| Compound | Space group | Case | Method | Remark | Result | measured |
|---|---|---|---|---|---|---|
| InAlBPAs₂ | No. 20 | - | PBE+D3 | doubtful: it includes the strain energy of another functional's geometry | formation energy -0.1 eV per atom | - |
| ordered AlP₀.₅As₀.₅ | No. 6 | - | PET-MAD-S 1.6 (machine-learned potential) | - | volume 22 Å³ per atom | - |
| B1 HfN | - | Zr-on-Hf substitution, with 12.5% zirconium | r2SCAN | - | density of states within about 0.4 eV of the Fermi level 0.275 states/eV per atom | - |
| SnAlN₂Br | No. 119 | - | PET-OMAD-S (machine-learned potential) | - | bulk modulus 118 GPa | - |
| TiZrHfN₃ | No. 44 | neutral N monovacancy (site 1 of 3), 30-atom supercell | PBE | - | density of states within about 0.4 eV of the Fermi level 0.422 states/eV per atom | - |
| ordered Ge₀.₅Sn₀.₅O₂ | No. 65 | (010) surface plane, thickness t = 6.6 Å | PBE | - | electron affinity 6.3 eV | - |
| ordered AlP₀.₂As₀.₆Sb₀.₂ | No. 8 | (010) surface plane, thickness t = 6.1 Å | LDA | - | ionization energy 5.3 eV | - |
| BiSbTe₃ | No. 160 | two-dimensional (2D) nanosheet, 2 layers thick | LDA | - | cleavage energy 0.4 J/m² | - |
| rutile MnF₂ | - | Bi-on-Mn substitution, 1/8 substitution | HSE06 | - | computed widest gap near the Fermi level 2.532 eV; computed gap between filled and empty levels 1.676 eV; largest spin moment on one atom 4.637 μB | undoped MnF2 (rutile, P42/mnm): band gap = 9.0 eV |
| LaNbN2Cl2 | R3m | sheet, 2 layers | PBE+D3(BJ) | - | computed band gap 1.4 eV | - |
| TaNb3N4 | P-6m2 | V substituting for Nb (site 2 of 2), 1 in 12 | PBE | - | substitution energy 0.3 eV | - |
| SnCuAg₂ | No. 11 | (010) surface plane, thickness t = 4.5 Å | LDA | doubtful: the k-mesh, or the interpolation on it, may be too coarse | density of states within about 0.2 eV of the Fermi level 0.439 states/eV per atom | - |
| beta-PtI₂ | - | - | HSE06@PBE | - | computed smallest direct gap 1.828 eV | - |
| AuBiTe4 | P2/m | - | PBEsol | - | lattice constant a 5.837 Å; lattice constant b 4.188 Å; lattice constant c 7.352 Å; density 8.469 g/cm³; mean distance to the nearest neighbour 2.829 Å; β of the conventional cell 91.58 ° | - |
| 2H-MoTe₂ | - | Fe-on-Mo substitution, +2% (0001) epitaxial strain, dopant fraction 1/8 | rev-vdW-DF2 | - | lattice constant a 3.604 Å; lattice constant c 13.78 Å; mean distance from the doped site to its 6 nearest neighbours 2.643 Å; change in volume per atom -0.858 % | - |
| CdZn4S3Te2 | R3m | - | PBE+D3(BJ) | - | formation energy -0.7 eV per atom | - |